Computed values

## Y/Ta co-doped orthorhombic Pbcn Hf0.5Zr0.5O2 with 3.12% Y and 3.12% Ta on the cation sites, fully relaxed, single Hf15Zr15YTaO64 SQS
HSE06 on r2SCAN+rVV10 geometries results
remark: not checked against measurements
shift of the highest occupied level from its position in the polar Pca2_1 phase, using anion alignment: -0.37 eV
ΔEC relative to the polar Pca21 phase (aligned at the anions): 0.18 eV

## monoclinic HfO2 (space group P21/c) with cerium at a cation fraction of 12.5% filling one adjacent cation plane after another, the planes being normal to the polar phase's a axis, Hf28Ce4O64 periodic cell, no epitaxial constraint, relaxed lattice
HSE06 on r2SCAN+rVV10 geometries results
remark: not checked against measurements
shift of the highest occupied level from its position in the polar Pca2_1 phase, using anion alignment: 0.03 eV
ΔEC relative to the polar Pca21 phase (aligned at the anions): 0.03 eV

## antipolar orthorhombic Pbca HfO2 with a silicon cation fraction of 6.25%, fully relaxed, single Hf30Si2O64 SQS
HSE06 on r2SCAN+rVV10 geometries results
remark: not checked against measurements
shift of the highest occupied level from its position in the polar Pca2_1 phase, using anion alignment: 0.15 eV
ΔEC relative to the polar Pca21 phase (aligned at the anions): -0.39 eV

## (Gd, Ce)-codoped HfO2 in the antipolar Pbca structure (6.25% and 3.12% cation substitution, respectively, with compensating vacancies at 1.56% of O sites), fully relaxed, single Hf29Gd2CeO63 SQS
HSE06 on r2SCAN+rVV10 geometries results
remark: not checked against measurements; 4f levels left out
shift of the highest occupied level from its position in the polar Pca2_1 phase, using anion alignment: -0.09 eV
ΔEC relative to the polar Pca21 phase (aligned at the anions): 0.25 eV